DFT results

Within DFT-PBE, rock-salt yttrium phosphide (remark: without LO-TO splitting) is found to have a highest phonon wavenumber at q = 0 (without LO–TO splitting) of 239 cm-1. CMoSiV (P3m1) was studied in MACE-MPA-0 (machine-learned potential) (remark: without LO-TO splitting), where its highest phonon wavenumber at q = 0 (without LO–TO splitting) equals 555 cm-1. CdHg4S5 (R3m) was studied in Stillinger-Weber (force field) (remark: without LO-TO splitting), where its highest phonon wavenumber at q = 0 (without LO–TO splitting) equals 368 cm-1. zinc-blende GaBi (F-43m) was studied in DFT-PBEsol (remark: without LO-TO splitting), where its highest phonon wavenumber at q = 0 (without LO–TO splitting) equals 179 cm-1.